Computed values

Formula & Space group & Case & Method & Result \\
\hline
GeSi3 & P3m1 & +2.4% biaxial strain in the (0001) plane & r2SCAN & elastic strain energy 16.20 meV/atom; average in-plane stress (σ$_{xx}$ + σ$_{yy}$)/2 (tensile > 0) 5.067 GPa \\
cadmium tin oxide (CdSn$_3$O$_4$) & Amm2 & - & r2SCAN & D(E) averaged from about 0.2 eV below to about 0.2 eV above E$_F$ 0.036 states/eV per atom \\